Tl2MgZnH6 (Fm-3m), +1.6% biaxial strain in the (110) plane
functional: DFT-PBE
total energy per atom referenced to zero strain: 1.941 meV per atom
average in-plane stress (σ_xx + σ_yy)/2 (tensile > 0): 1.462 GPa

MoSeTe (P-6m2), +4.5% shear strain between [11-20] and [0001]
functional: rVV10
total energy per atom referenced to zero strain: 2.144 meV per atom
shearing stress (τ): 0.598 GPa